a-HfO$_2$ with 6.7 F/nm², reaction [C6H7N]* + HfCl4 → [C6H7N]·HfCl4 at a full inhibitor layer of aniline (bound by aniline → aniline*; 3.3 per nm²), less one molecule per cell,, 1.19 nm² supercell / HSE06-D3(BJ)//r2SCAN+rVV10 (remark: not checked against measurements; one patch of a glass that a learned potential made; the slab has a lower form) / E$_{TS}$ relative to the separated reactants -0.36 eV / activation energy from the adsorbed state 1.29 eV / ΔE, separated reactants → adsorbed products -0.86 eV / overall reaction energy, separated reactants to separated products 0.67 eV